## L12 Fe$_3$Ge, Li-for-Ge substitution ($\mathrm{Li_{Ge}}$), 1 out of 8
r²SCAN results
density of states within about 0.4 eV of the Fermi energy: 0.472 states/eV per atom
spin polarization near E$_F$: -9.21 %
maximum spin magnetic moment on a single atom: 2.718 Bohr magnetons

## Ti$_3$Co$_2$Cu$_3$ (No. 189), (10$\bar{1}$0) surface, film 16.8 angstroms in thickness
r²SCAN results
density of states within about 0.2 eV of the Fermi energy: 0.704 states/eV per atom

## InSe (No. 8)
rev-vdW-DF2 results
mean atomic volume: 30 A^3/atom

## ZrTiWSi$_2$ (No. 65)
PBEsol results
mean atomic volume: 16 A^3/atom

## ilmenite-type ZnGeO$_3$ (No. 148), Na-for-Ge substitution ($\mathrm{Na_{Ge}}$), 1 out of 8
r²SCAN results
total spin moment per cell: 3 Bohr magnetons
maximum spin magnetic moment on a single atom: 0.440 Bohr magnetons

## V$_2$Pd$_9$Bi (No. 123), neutral Pd monovacancy ($\mathrm{v_{Pd}}$) (site 3 of 4), relative to the pure elements, supercell of 24 atoms
SevenNet-l3i5 (machine-learned potential) results
defect formation energy: 1.5 eV

## AlPSe$_3$ (No. 12), neutral Se-on-P antisite ($\mathrm{Se_{P}}$), 30-site supercell
r²SCAN+D3(BJ) results
remark: doubtful
total spin moment per cell: 1 Bohr magnetons
maximum spin magnetic moment on a single atom: 0.213 Bohr magnetons

## LaIrSn (P-62m), (10-10) surface, 12.9 Å film
r²SCAN results
average nearest-neighbor distance: 2.848 angstrom
distance between the top and bottom atomic planes of the slab: 11.60 angstrom
shortest interatomic distance d$_{min}$: 2.689 angstrom